Calculated properties

BuNH2 adsorbed on amorphous Al2O3 with 7.2 OH per nm², molecular adsorbate, areal density 0.90 nm⁻² by r2SCAN+rVV10 (remark: one small patch, and a learned potential made the glass; the surface is metastable, as it has a lower form) => adsorption-induced deformation energy of the surface 0.51 eV, adsorbate distortion energy 0.05 eV, interaction energy of adsorbate and substrate frozen in their adsorbed geometries -2.24 eV, non-local van der Waals contribution to the adsorption energy -0.41 eV
MeCHO adsorbed on bare θ-TaN(0001), ending in Ta, molecular adsorbate, areal density 1.12 nm⁻² by r2SCAN+rVV10 (remark: the surface is metastable, as it has a lower form) => adsorption-induced deformation energy of the surface 0.16 eV, adsorbate distortion energy 2.94 eV, interaction energy of adsorbate and substrate frozen in their adsorbed geometries -6.47 eV, non-local van der Waals contribution to the adsorption energy -0.35 eV
atomic O adsorbed on bare monoclinic HfO2(-111), coverage 0.76 per nm² by r2SCAN+rVV10 => adsorption-induced deformation energy of the surface 0.61 eV, interaction energy of adsorbate and substrate frozen in their adsorbed geometries -3.32 eV, non-local van der Waals contribution to the adsorption energy -0.11 eV, change in zero-point energy upon adsorption 0.08 eV, maximum adsorbate vibrational wavenumber (harmonic approximation) 910 1/cm
GaEt3 adsorbed on bare monoclinic ZrO2(-111), molecular adsorbate, areal density 0.75 nm⁻² by r2SCAN+rVV10 => adsorption-induced deformation energy of the surface 0.27 eV, adsorbate distortion energy 0.53 eV, interaction energy of adsorbate and substrate frozen in their adsorbed geometries -2.63 eV, non-local van der Waals contribution to the adsorption energy -0.66 eV
Ti(OiPr)4 adsorbed on bare Ir(111), molecular adsorbate, areal density 0.63 nm⁻² by r2SCAN+rVV10 => adsorption-induced deformation energy of the surface 0.28 eV, adsorbate distortion energy 0.68 eV, interaction energy of adsorbate and substrate frozen in their adsorbed geometries -3.64 eV, non-local van der Waals contribution to the adsorption energy -1.51 eV
hexafluoroacetylacetone (enol) adsorbed on bare CoSi2(111), ending in a Si-Co-Si trilayer, molecular adsorbate, areal density 0.91 nm⁻² by r2SCAN+rVV10 => adsorption-induced deformation energy of the surface 0.67 eV, adsorbate distortion energy 3.05 eV, interaction energy of adsorbate and substrate frozen in their adsorbed geometries -5.29 eV, non-local van der Waals contribution to the adsorption energy -0.69 eV
F adatom on clean rutile GeO₂(110), coverage of 0.93 nm⁻² by r2SCAN+rVV10 (remark: a self-trapped state could be lower; the gap nearly closes, so it's sensitive to the cell and method) => adsorption-induced deformation energy of the surface 1.22 eV, interaction energy of adsorbate and substrate frozen in their adsorbed geometries -3.63 eV, non-local van der Waals contribution to the adsorption energy -0.10 eV, change in zero-point energy upon adsorption 0.07 eV, maximum adsorbate vibrational wavenumber (harmonic approximation) 691 1/cm
PhSH adsorbed on bare Cu(111), coverage 1.14 per nm², intact by r2SCAN+rVV10 => adsorption-induced deformation energy of the surface 0.05 eV, adsorbate distortion energy 0.02 eV, interaction energy of adsorbate and substrate frozen in their adsorbed geometries -1.23 eV, non-local van der Waals contribution to the adsorption energy -0.61 eV
Cl₂ on Cl-terminated Si₀.₅Ge₀.₅(100)-(2×1), with one Cl per dimer atom, molecular adsorbate, areal density 0.82 nm⁻² by r2SCAN+rVV10 (remark: one random arrangement of the alloy; at best metastable, as a reacted form is lower in r2SCAN+rVV10) => adsorption-induced deformation energy of the surface 0.00 eV, adsorbate distortion energy 0.00 eV, interaction energy of adsorbate and substrate frozen in their adsorbed geometries -0.21 eV, non-local van der Waals contribution to the adsorption energy -0.12 eV, change in zero-point energy upon adsorption 0.01 eV, maximum adsorbate vibrational wavenumber (harmonic approximation) 526 1/cm
AlCl3 adsorbed on bare InAs(110), coverage 0.64 per nm², intact by r2SCAN+rVV10 => adsorption-induced deformation energy of the surface 0.41 eV, adsorbate distortion energy 1.05 eV, interaction energy of adsorbate and substrate frozen in their adsorbed geometries -3.59 eV, non-local van der Waals contribution to the adsorption energy -0.34 eV, change in zero-point energy upon adsorption 0.02 eV, maximum adsorbate vibrational wavenumber (harmonic approximation) 534 1/cm
AlMe3 adsorbed on GaN(10-10), with one NH2 on each top Ga and one H on each top N, molecular adsorbate, areal density 1.01 nm⁻² by r2SCAN+rVV10 => adsorption-induced deformation energy of the surface 0.42 eV, adsorbate distortion energy 0.45 eV, interaction energy of adsorbate and substrate frozen in their adsorbed geometries -2.45 eV, non-local van der Waals contribution to the adsorption energy -0.38 eV
atomic Cl adsorbed on hydroxylated wurtzite ZnO(10-10), with 3.0 terminal OH, 3.0 bridging OH and 3.0 H2O per nm², coverage of 0.75 nm⁻² by r2SCAN+rVV10 => adsorption-induced deformation energy of the surface 0.59 eV, interaction energy of adsorbate and substrate frozen in their adsorbed geometries -1.78 eV, non-local van der Waals contribution to the adsorption energy -0.16 eV, change in zero-point energy upon adsorption 0.02 eV, maximum adsorbate vibrational wavenumber (harmonic approximation) 168 1/cm
MoCl5 adsorbed on amorphous SiO2 with 4.1 F per nm², coverage 0.69 per nm², intact by r2SCAN+rVV10 (remark: one small patch, and a learned potential made the glass; the surface is metastable, as it has a lower form) => adsorption-induced deformation energy of the surface 0.03 eV, adsorbate distortion energy 0.05 eV, interaction energy of adsorbate and substrate frozen in their adsorbed geometries -0.76 eV, non-local van der Waals contribution to the adsorption energy -0.53 eV, change in zero-point energy upon adsorption 0.03 eV, maximum adsorbate vibrational wavenumber (harmonic approximation) 474 1/cm
RuO4 adsorbed on bare Mo(110), coverage 0.89 per nm², intact by r2SCAN+rVV10 (remark: partly dissociated, with a bond stretched by over 18%; at best metastable, as a reacted form is lower in r2SCAN+rVV10) => adsorption-induced deformation energy of the surface 0.33 eV, adsorbate distortion energy 8.05 eV, interaction energy of adsorbate and substrate frozen in their adsorbed geometries -16.51 eV, non-local van der Waals contribution to the adsorption energy -0.50 eV, change in zero-point energy upon adsorption -0.02 eV, maximum adsorbate vibrational wavenumber (harmonic approximation) 970 1/cm
atomic S adsorbate on dimer-reconstructed Si(100)-(2×1) carrying one H per dimer atom, coverage of 0.85 nm⁻² by r2SCAN+rVV10 (remark: a bond of the surface opens) => adsorption-induced deformation energy of the surface 1.72 eV, interaction energy of adsorbate and substrate frozen in their adsorbed geometries -6.21 eV, non-local van der Waals contribution to the adsorption energy -0.13 eV, change in zero-point energy upon adsorption 0.05 eV, maximum adsorbate vibrational wavenumber (harmonic approximation) 505 1/cm
H₂O on Ru(0001) precovered with 0.25 ML O in hcp sites, (2×2) cell, molecular adsorbate, areal density 0.99 nm⁻² by r2SCAN+rVV10 => adsorption-induced deformation energy of the surface 0.04 eV, adsorbate distortion energy 0.01 eV, interaction energy of adsorbate and substrate frozen in their adsorbed geometries -1.06 eV, non-local van der Waals contribution to the adsorption energy -0.17 eV, change in zero-point energy upon adsorption 0.10 eV, maximum adsorbate vibrational wavenumber (harmonic approximation) 3752 1/cm
HfCp2Cl2 adsorbed on bare W(110), molecular adsorbate, areal density 0.88 nm⁻² by r2SCAN+rVV10 (remark: at best metastable, as a reacted form is lower in r2SCAN+rVV10) => adsorption-induced deformation energy of the surface 0.13 eV, adsorbate distortion energy 1.36 eV, interaction energy of adsorbate and substrate frozen in their adsorbed geometries -3.77 eV, non-local van der Waals contribution to the adsorption energy -1.12 eV
Mo(NMe2)4 adsorbed on bare Cu2O(111), molecular adsorbate, areal density 0.81 nm⁻² by r2SCAN+rVV10 (remark: partly dissociated, with a bond stretched by over 18%) => adsorption-induced deformation energy of the surface 1.10 eV, adsorbate distortion energy 3.06 eV, interaction energy of adsorbate and substrate frozen in their adsorbed geometries -7.54 eV, non-local van der Waals contribution to the adsorption energy -1.09 eV
HF adsorbed on amorphous Si3N4 with 4.3 F and 4.3 NH per nm², coverage 0.86 per nm², intact by r2SCAN+rVV10 (remark: one small patch, and a learned potential made the glass; the surface is metastable, as it has a lower form) => adsorption-induced deformation energy of the surface 0.08 eV, adsorbate distortion energy 0.06 eV, interaction energy of adsorbate and substrate frozen in their adsorbed geometries -0.76 eV, non-local van der Waals contribution to the adsorption energy -0.09 eV, change in zero-point energy upon adsorption 0.07 eV, maximum adsorbate vibrational wavenumber (harmonic approximation) 3071 1/cm
CF2 adsorbed on bare Rh(111), coverage 1.01 per nm², intact by r2SCAN+rVV10 => adsorption-induced deformation energy of the surface 0.16 eV, adsorbate distortion energy 0.11 eV, interaction energy of adsorbate and substrate frozen in their adsorbed geometries -3.28 eV, non-local van der Waals contribution to the adsorption energy -0.24 eV, change in zero-point energy upon adsorption 0.06 eV, maximum adsorbate vibrational wavenumber (harmonic approximation) 1028 1/cm
SiH2(NHtBu)2 adsorbed on fluorinated β-Ga2O3(010), with 2.9 terminal F and 8.7 bridging F per nm², coverage 0.49 per nm², intact by r2SCAN+rVV10 (remark: the surface is metastable, as it has a lower form; at best metastable, as a reacted form is lower in r2SCAN+rVV10; a bond of the surface opens) => adsorption-induced deformation energy of the surface 1.76 eV, adsorbate distortion energy 0.70 eV, interaction energy of adsorbate and substrate frozen in their adsorbed geometries -4.89 eV, non-local van der Waals contribution to the adsorption energy -0.82 eV
HfCp(NMe2)3 adsorbed on TiN(111), with a full layer of O in the places of the next N, molecular adsorbate, areal density 0.68 nm⁻² by r2SCAN+rVV10 (remark: an idealized termination; a bond of the surface opens) => adsorption-induced deformation energy of the surface 1.49 eV, adsorbate distortion energy 0.75 eV, interaction energy of adsorbate and substrate frozen in their adsorbed geometries -4.24 eV, non-local van der Waals contribution to the adsorption energy -0.74 eV
NH3 adsorbed on bare rutile TiO2(110), coverage 0.87 per nm², intact by r2SCAN+rVV10 => adsorption-induced deformation energy of the surface 0.24 eV, adsorbate distortion energy 0.01 eV, interaction energy of adsorbate and substrate frozen in their adsorbed geometries -1.67 eV, non-local van der Waals contribution to the adsorption energy -0.17 eV, change in zero-point energy upon adsorption 0.12 eV, maximum adsorbate vibrational wavenumber (harmonic approximation) 3575 1/cm
SiMe3(NHSiMe3) adsorbed on bare C54-TiSi2(001), molecular adsorbate, areal density 0.64 nm⁻² by r2SCAN+rVV10 (remark: the thin slab distorts; the surface is metastable, as it has a lower form; a bond of the surface opens) => adsorption-induced deformation energy of the surface 0.19 eV, adsorbate distortion energy 0.15 eV, interaction energy of adsorbate and substrate frozen in their adsorbed geometries -1.53 eV, non-local van der Waals contribution to the adsorption energy -0.54 eV
iPrOH adsorbed on bare rutile SnO2(110), coverage 0.78 per nm², intact by r2SCAN+rVV10 => adsorption-induced deformation energy of the surface 0.38 eV, adsorbate distortion energy 0.32 eV, interaction energy of adsorbate and substrate frozen in their adsorbed geometries -2.81 eV, non-local van der Waals contribution to the adsorption energy -0.40 eV
SiMe3(NEt2) adsorbed on bare Co(0001), coverage 0.68 per nm², intact by r2SCAN+rVV10 (remark: at best metastable, as a reacted form is lower in r2SCAN+rVV10) => adsorption-induced deformation energy of the surface 0.16 eV, adsorbate distortion energy 0.31 eV, interaction energy of adsorbate and substrate frozen in their adsorbed geometries -1.48 eV, non-local van der Waals contribution to the adsorption energy -0.80 eV
MoO₂Cl₂ on AlN(0001) with the top Al atoms 75% NH₂- and 25% NH₃-covered, molecular adsorbate, areal density 1.00 nm⁻² by r2SCAN+rVV10 (remark: the slab has an unscreened polarization field) => adsorption-induced deformation energy of the surface 0.69 eV, adsorbate distortion energy 0.94 eV, interaction energy of adsorbate and substrate frozen in their adsorbed geometries -2.26 eV, non-local van der Waals contribution to the adsorption energy -0.37 eV, change in zero-point energy upon adsorption 0.02 eV, maximum adsorbate vibrational wavenumber (harmonic approximation) 998 1/cm
SiMe3Cl adsorbed on bare β-Mo2N(001), molecular adsorbate, areal density 0.69 nm⁻² by r2SCAN+rVV10 (remark: the surface is metastable, as it has a lower form; at best metastable, as a reacted form is lower in r2SCAN+rVV10) => adsorption-induced deformation energy of the surface 0.07 eV, adsorbate distortion energy 0.06 eV, interaction energy of adsorbate and substrate frozen in their adsorbed geometries -1.04 eV, non-local van der Waals contribution to the adsorption energy -0.48 eV